monoclinic La6NSe3S2(010) [C2/m, #12] (6.1 Å film) was studied in DFT-r2SCAN, where its surface energy equals 0.94 J/m².

monoclinic Co5Cu3Al2 [Pm, #6] was studied in DFT-r2SCAN, where its theoretical band gap equals 0.00 eV.

Within DFT-PBEsol, tetragonal Ga3Fe5N [I4mm, #107] (remark: doubtful: the cell and its end members may not have kept one structure) is found to have an energy of mixing from Fe8N and Ga8N in the I4/mmm structure of -188.9 meV/atom.

Within r²SCAN+SOC, monoclinic hafnium digermanide (HfGe2) [C2/c, #15] is found to have a density of states within about 0.4 eV of the Fermi level of 0.268 states/eV per atom.

Within DFT-r2SCAN, orthorhombic LiMgInO3(010) [Imm2, #44] (6.4 Å film) is found to have a theoretical band gap of 2.74 eV.

trigonal TiPt3Si6 [P3m1, #156] was studied in DFT-HSE06 (remark: doubtful: it includes the strain energy of another functional's geometry), where its formation energy equals -0.54 eV per atom.

Within DFT-HSE06, monoclinic Sc2CuAgO4 [P2/m, #10] is found to have a theoretical band gap of 3.47 eV.

Within DFT-HSE06, the (001) surface of CmAs [Fm-3m] (8.7 Å film) is found to have a density of states within about 0.2 eV of the Fermi level of 0.077 states/eV per atom, a spin polarisation near the Fermi level of 89.62 % and a largest spin moment on one atom of 6.815 μB.

Within DFT-r2SCAN, orthorhombic Mg5ZnGa6 [Immm, #71] is found to have a formation energy of -0.09 eV per atom.

Within SCAN, hexagonal YNi3Si2 [P63/mmc, #194] is found to have a density of states within about 0.4 eV of the Fermi level of 0.545 states/eV per atom.

Within DFT-PBEsol, the (100) surface of K2CdSbH [P21/m] (21.2 Å film) is found to have an electron affinity of 1.20 eV.

tetragonal Ta7VCr2Mn2 [I4mm, #107] was studied in PET-OMat-S (machine-learned potential), where its bulk modulus equals 206 GPa.

Within DFT-r2SCAN, Mn2VSi [F-43m] (remark: doubtful) is found to have a net magnetic moment of 1.29 μB per atom.

Neutral antisite manganese on the strontium sublattice (site 3 of 3) in trigonal Sr3Mn2FeO9 [P3m1, #156] (45-atom cell, from the pure elements) was studied in r²SCAN+rVV10 (remark: doubtful: it includes the strain energy of another functional's geometry), where its formation energy equals 4.19 eV.

Within DFT-PBEsol, orthorhombic VMo2(010) [Cmcm, #63] (13.0 Å film) is found to have a work function of 4.61 eV.

A substitutional bismuth impurity at the sulfur site in zinc-blende ZnS [F-43m, #216] (1 in 16) was studied in DFT-PBEsol, where its substitution energy equals 3.88 eV.